DFT results

## Si, native silicon interstitial (Si_i), charge -1, spin 1/2, about C2v symmetry, nucleus: Si with 5 Si at 2.35 to 2.46 Å, 2.46 Å from the atom with the most spin, mean of 2 alike
r2SCAN on HSE06 geometries results
remark: probably depends on the cell's size; sensitive to the k-mesh
integrated spin magnetization in the atom's Voronoi volume: 0.016 electrons